First-principles data

amorphous Ga-Zn oxide (Ga:Zn = 2:1), O atom (neighbours Ga at 1.83 Å (which has 5 O), Zn at 1.84 Å (4 O), Zn at 1.97 Å (4 O)), defect-free, quenched sample 8, rearranged to a lower form, 1 eV broadening, energy scale calibrated to ZnO's measured peak by LAK with a full core hole on r2SCAN geometries (remark: not checked against measurements; a learned potential made the glass) → O K-edge absorption intensity at the top of peak 1 of 3 (as a cross section) 1.00 Mb, σ_peak (O K-edge, 2nd of 3 peaks) 0.48 Mb, O K-edge XANES peak cross-section (peak 3 of 3) 0.48 Mb
amorphous 3:1:2 indium-gallium-zinc oxide, O atom (neighbours Ga at 1.94 Å (which has 4 O), In at 2.22 Å (5 O), In at 2.22 Å (5 O), In at 2.30 Å (6 O); 1.67 Å from the defect) at an O vacancy (charge +2; the missing O was bonded to 2 In, 1 Ga and 1 Zn; nearest metals In at 2.0 Å, Ga at 2.1 Å, In at 2.6 Å, Zn at 2.8 Å and Zn at 3.2 Å), 1 eV line broadening, absolute energy scale set by the measured peak of ZnO by r2SCAN with half a core hole (remark: not checked against measurements; a learned potential made the glass; includes a lasting rearrangement of the glass) → O K-edge absorption intensity at the top of peak 1 of 3 (as a cross section) 1.15 Mb, σ_peak (O K-edge, 2nd of 3 peaks) 1.10 Mb, O K-edge XANES peak cross-section (peak 3 of 3) 0.92 Mb
amorphous 1:3:2 indium-gallium-zinc oxide, O atom (neighbours Ga at 1.84 Å (which has 4 O), Ga at 1.88 Å (4 O), Ga at 1.98 Å (5 O), In at 2.53 Å (6 O); 2.4 Å from the defect) at an O vacancy (charge +2; the missing O was bonded to 1 In, 2 Ga and 1 Zn; nearest metals In at 2.1 Å, Zn at 2.3 Å, Ga at 2.4 Å, Ga at 2.4 Å and In at 2.8 Å), 1 eV line broadening, absolute energy scale set by the measured peak of ZnO by r2SCAN with half a core hole (remark: not checked against measurements; a learned potential made the glass) → O K-edge absorption intensity at the top of peak 1 of 3 (as a cross section) 1.27 Mb, σ_peak (O K-edge, 2nd of 3 peaks) 1.29 Mb, O K-edge XANES peak cross-section (peak 3 of 3) 0.81 Mb
Ga-Zn-O in the amorphous phase (Ga:Zn at. ratio 1:2), O atom (of a hydroxyl; neighbours Ga at 1.97 Å (which has 4 O), Zn at 1.98 Å (4 O); H at 0.979 Å; 0.98 Å from the defect) at interstitial H (charge +1; as a hydroxyl; nearest metals Zn at 2.3 Å, Ga at 2.4 Å, Ga at 2.8 Å, Zn at 3.0 Å and Zn at 3.1 Å), 1 eV line broadening, absolute energy scale set by the measured peak of ZnO by r2SCAN with a full core hole (remark: not checked against measurements; a learned potential made the glass; includes a lasting rearrangement of the glass) → X-ray absorption cross section at the single peak of the oxygen K edge 1.84 Mb
amorphous 3:2:1 indium-gallium-zinc oxide, O atom (neighbours Ga at 1.88 Å (which has 6 O), Ga at 1.92 Å (5 O), Zn at 1.94 Å (4 O), Zn at 2.37 Å (5 O)), non-defective cell, melt-quench realization 6, spectrum broadened by 1 eV, photon energies calibrated using the experimental ZnO peak by LAK with a full core hole on r2SCAN geometries (remark: not checked against measurements; a learned potential made the glass) → O K-edge absorption intensity at the top of peak 1 of 2 (as a cross section) 1.36 Mb, σ_peak (O K-edge, 2nd of 2 peaks) 0.63 Mb
In-Zn-O in the amorphous phase (In:Zn at. ratio 2:1), O atom (neighbours Zn at 2.04 Å (which has 4 O), In at 2.14 Å (6 O), In at 2.15 Å (5 O), In at 2.17 Å (5 O)), non-defective cell, melt-quench realization 5, spectrum broadened by 1 eV, photon energies calibrated using the experimental ZnO peak by LAK with a full core hole on r2SCAN geometries (remark: not checked against measurements; a learned potential made the glass) → O K-edge absorption intensity at the top of peak 1 of 3 (as a cross section) 0.82 Mb, σ_peak (O K-edge, 2nd of 3 peaks) 0.75 Mb, O K-edge XANES peak cross-section (peak 3 of 3) 0.75 Mb
In-Ga-O in the amorphous phase (In:Ga at. ratio 1:2), O atom (neighbours Ga at 1.80 Å (which has 4 O), Ga at 1.88 Å (4 O), In at 2.13 Å (5 O); 1.42 Å from the defect) at an O vacancy (charge +2; the missing O was bonded to 1 In and 2 Ga; nearest metals Ga at 1.7 Å, Ga at 1.9 Å, In at 2.2 Å, In at 3.2 Å and Ga at 3.5 Å), 1 eV line broadening, absolute energy scale set by the measured peak of ZnO by LAK with a full core hole on r2SCAN geometries (remark: not checked against measurements; a learned potential made the glass) → O K-edge absorption intensity at the top of peak 1 of 3 (as a cross section) 1.25 Mb, σ_peak (O K-edge, 2nd of 3 peaks) 0.64 Mb, O K-edge XANES peak cross-section (peak 3 of 3) 0.69 Mb
amorphous In-Ga-Zn oxide (In:Ga:Zn = 2:1:3), O atom (neighbours Zn at 1.94 Å (which has 5 O), Zn at 2.01 Å (4 O), In at 2.21 Å (6 O), In at 2.21 Å (5 O); 3.73 Å from the defect) at an O vacancy (charge 0; the missing O was bonded to 1 Ga and 3 Zn; nearest metals Ga at 1.6 Å, Zn at 1.7 Å, Zn at 1.9 Å, Zn at 2.4 Å and Zn at 3.4 Å), 1 eV broadening, energy scale calibrated to ZnO's measured peak by LAK with a full core hole on r2SCAN geometries (remark: not checked against measurements; a learned potential made the glass) → O K-edge absorption intensity at the top of peak 1 of 3 (as a cross section) 0.87 Mb, σ_peak (O K-edge, 2nd of 3 peaks) 0.94 Mb, O K-edge XANES peak cross-section (peak 3 of 3) 0.38 Mb